{"compound": "Ag4Cu3", "space_group": "R3m, #160", "system": "neutral missing Cu atom (site 1 of 3), 28-atom cell", "method": "DFT (r2SCAN)", "electronic DOS in a window of about ±0.4 eV centered on the Fermi energy [states/eV per atom]": 0.268}
{"compound": "TiNb2AlC3", "space_group": "R3m", "method": "DFT (r2SCAN)", "electronic DOS in a window of about ±0.4 eV centered on the Fermi energy [states/eV per atom]": 0.425}